* ordered BaZnSi0.5Sn0.5 [No. 187]: DFT-HSE06 lowest optical-branch frequency at the BZ center (negative for an imaginary mode) 63.92 cm-1
* NaBrF2 [No. 194], at 8 GPa: DFT-r2SCAN volumetric strain -16.11 %